First-principles data

DFT (r2SCAN) gives SrAg2ZnF6 (No. 14) an avg. Bader charge (Ag) of 0.77 e, an avg. Bader charge (Sr) of 1.70 e, an avg. Bader charge (Zn) of 1.52 e and an avg. Bader charge (F) of -0.79 e.
DFT (r2SCAN) gives Na2NHSO3 (No. 56) an unsigned quadrupole coupling constant (QCC) of H of 0.263 MHz, a maximum hydrogen nuclear quadrupole resonance (NQR) frequency of 0.205 MHz, an electric field gradient Vzz at S of -3.28 ×10²¹ V/m², a sulfur electric field gradient (EFG) asymmetry parameter of 0.24, an unsigned quadrupole coupling constant (QCC) of S of 5.50 MHz and a maximum sulfur nuclear quadrupole resonance (NQR) frequency of 2.78 MHz.
DFT (r2SCAN) gives Sr3Pt2Ga4 (No. 12) a ΔHf of -0.8 eV per atom.
r2SCAN+rVV10 predicts that C21H16O2S (P1) has a me* at 27° from a of 7.1 m₀, an electron effective mass at 19° from [1−11] of 21 m₀ and an electron effective mass at 12° from [011] of 41 m₀.